DFT results

Task: estimate the ωB97M-V//ωB97X-D3(BJ) result for the gas-phase dissociation Ru(allyl)Br(CO)3 → Ru(allyl)(CO)3 + Br (remark: not checked against measurements).
Answer: BDE at 0 K 2.96 eV